Computed values

compound; space group; case; theory; remark; surface energy per unit area [J m-2]
barium calcium iron fluoride BaCaFeF7; #14; (110) surface plane; r2SCAN+U; -; 0.48
Ta4Ru; I4/m; (211) surface; r2SCAN+rVV10; -; 3.31
lithium hafnium nitride LiHf3N4; #139; (100) surface plane; r²SCAN; -; 1.38
niobium oxide Nb2O5; #12; (001) surface plane; r²SCAN; may be polar; 1.27
HfZr3Mo8O32; C2; (111) surface; r²SCAN; -; 0.65
intermetallic Cs3Au2; #62; (001) surface plane; r²SCAN; -; 0.13
intermetallic SrNi2Al9; #191; (11-21) surface plane, no spin; r²SCAN; -; 1.09
Er2Al; Pnma; (013) surface; r²SCAN; -; 1.16